DFT results

Si(100)-(2×1)-H phase with all dimers doubly occupied as H–Si–Si–H, band of the antisymmetric deformation of CH3 bonded to C (2 modes per cell) at the reacting site after the step Si-H* + Si(nPr)Cl3 → Si-Si(nPr)Cl2* + HCl, 1.2 nm² surface cell / rev-vdW-DF2 (remark: not checked against measurements; the product may have lower forms) / IR intensity per cell with the field normal to the surface: 4.9 km/mol
alpha-cristobalite SiO₂ (101) surface carrying 4.9 × 10¹⁴ single silanols/cm², band of the bend of SH bonded to Hf (mixed with the torsion of OH bonded to Si; one mode per cell) at the reacting site after the step O-HfCl3* + H2S → O-HfCl2(SH)* + HCl (earlier: HfCl4 binds at O-H and loses Cl as HCl), 1.6 nm² surface cell / GGA-PBEsol (remark: not checked against measurements; the product may have lower forms; rough, from few k-points) / IR intensity per cell summed over both in-plane directions: 31 km/mol